Computed values

- IrPtSi [F-43m], Bi replacing Si (Bi_Si), site fraction 1/8: DFT (r2SCAN) density of states within about 0.4 eV of the Fermi level 0.302 states/eV per atom
- BaSr₂In [P4mm]: hybrid DFT (HSE06) density of states within about 0.4 eV of the Fermi level 0.754 states/eV per atom
- Cr3Si-type Nb₃Pt: r2SCAN-L density of states within about 0.4 eV of the Fermi level 1.135 states/eV per atom
- Pd₂Sn₄Sb [R-3m], Co replacing Pd (Co_Pd), site fraction 1/8: r2SCAN+rVV10 density of states within about 0.4 eV of the Fermi level 0.479 states/eV per atom
- Rb₄PtAs₂ [R-3m], Te replacing As (Te_As), site fraction 1/8: DFT (r2SCAN) density of states within about 0.4 eV of the Fermi level 0.684 states/eV per atom
- Pt₅Ni [Pm]: DFT (PBEsol) density of states within about 0.4 eV of the Fermi level 1.607 states/eV per atom, spin polarisation near the Fermi level -22.08 %, shear modulus (Hill average) 64.10 GPa, Young's modulus (Hill average) 178.1 GPa, largest spin moment on one atom 0.847 μB, Poisson's ratio (Hill average) 0.389
- W13Cr3 [Amm2]: r2SCAN+rVV10 density of states within about 0.4 eV of the Fermi level 0.505 states/eV per atom
- TaIr8Al27 [C2/m], middle pair: DFT (r2SCAN) density of states within about 0.4 eV of the Fermi level 0.176 states/eV per atom, interaction energy of the pair (negative for attraction) 0.560 eV
- Ba₂Pd₄ZnAs₃ [P-4m2]: HISS density of states within about 0.4 eV of the Fermi level 0.358 states/eV per atom
- HfPd₃Te₇Se [P3m1], P replacing Te (P_Te) (site 2 of 7), site fraction 1/21: DFT (r2SCAN) density of states within about 0.4 eV of the Fermi level 0.413 states/eV per atom
- SrHf29Si18 [Cm]: SCAN+rVV10 density of states within about 0.4 eV of the Fermi level 0.469 states/eV per atom
- Co4Pd3Ni3 [P3m1], Cu substituting for Ni (next to 9 Ni and 3 Pd), 16.7% Cu: DFT (PBEsol) density of states within about 0.4 eV of the Fermi level 1.089 states/eV per atom, spin polarisation near the Fermi level -61.91 %, net spin moment of the cell 18.91 μB, largest spin moment on one atom 1.884 μB
- MgSc₅Cu₆ [Immm]: optPBE-vdW density of states within about 0.4 eV of the Fermi level 0.736 states/eV per atom
- Y₂NiN₂ [I4/mmm]: hybrid DFT (HSE06) density of states within about 0.4 eV of the Fermi level 0.065 states/eV per atom
- Ru2NiAl2 [I4mm], neutral Al vacancy (8-fold site), 25-atom cell: DFT (PBEsol) density of states within about 0.4 eV of the Fermi level 1.088 states/eV per atom
- La2Ni2GeAs [P-6m2], neutral Ge interstitial, 24-atom cell: hybrid DFT (HSE06) density of states within about 0.4 eV of the Fermi level 0.335 states/eV per atom
- TiTa₆W₅ [Immm]: rev-vdW-DF2 density of states within about 0.4 eV of the Fermi level 0.915 states/eV per atom
- Sr₃BiS₄ [I4/mmm], neutral H interstitial (Hᵢ), periodic cell with 32 atoms: hybrid DFT (HSE06) density of states within about 0.4 eV of the Fermi level 0.116 states/eV per atom
- La₂PdCu₃Al₄ [C222], Fe replacing Cu (Fe_Cu) (4-fold site), site fraction 1/9: DFT (r2SCAN) density of states within about 0.4 eV of the Fermi level 0.633 states/eV per atom, spin polarisation near the Fermi level -3.98 %, net spin moment of the cell 1.313 μB, largest spin moment on one atom 2.308 μB
- Ca₂PtGe₂ [C2/m], neutral Pt-on-Ge antisite defect (Pt_Ge) (9-fold site), periodic cell with 30 atoms: hybrid DFT (HSE06) density of states within about 0.4 eV of the Fermi level 0.330 states/eV per atom
- Ra2SrPtO6 [Fm-3m]: optB86b-vdW density of states within about 0.4 eV of the Fermi level 0.666 states/eV per atom
- Nb12Ta3Mo [Amm2]: DFT (PBEsol) density of states within about 0.4 eV of the Fermi level 1.300 states/eV per atom, energy of mixing from Nb3Mo and Nb3Ta in the I4/mmm structure -1.218 meV/atom
- CrTa2NbC4 [R3m], Hf substituting for Nb, 1 in 4: r2SCAN+rVV10 density of states within about 0.4 eV of the Fermi level 0.296 states/eV per atom, spin polarisation near the Fermi level 2.32 %, net spin moment of the cell 9.115 μB, largest spin moment on one atom 2.275 μB
- Mg₃La₄Y [P4/mmm], Sr replacing Y (Sr_Y), site fraction 1/4: AM05 density of states within about 0.4 eV of the Fermi level 1.196 states/eV per atom